formula, space group, theory, result
PdSrSb3, Pbcm, r2SCAN+rVV10, "electrons per atom (filled shells, Pd 4d) 9.3; band centre from the Fermi level (filled shells, Pd 4d) -3.74 eV; electrons per atom (filled shells, Sb 5s) 1.8; band centre from the Fermi level (filled shells, Sb 5s) -9.26 eV; electrons per atom (filled shells, Sb 5p) 3.6; band centre from the Fermi level (filled shells, Sb 5p) -2.84 eV"
VNiRuPt, Pmmm, r2SCAN meta-GGA, "electrons per atom (filled shells, V 3d) 3.8; band centre from the Fermi level (filled shells, V 3d) -2.56 eV; electrons per atom (filled shells, Ni 3d) 8.7; band centre from the Fermi level (filled shells, Ni 3d) -2.23 eV; electrons per atom (filled shells, Ru 4d) 7.4; band centre from the Fermi level (filled shells, Ru 4d) -2.95 eV"
InCo2Sc2, Immm, r2SCAN meta-GGA, "electrons per atom (filled shells, In 5p) 2.7; band centre from the Fermi level (filled shells, In 5p) -2.69 eV"
CaFeVP4O14, P1, r2SCAN+U, "electrons per atom (filled shells, O 2p) 5.1; band centre from the valence band top (filled shells, O 2p) -4.55 eV"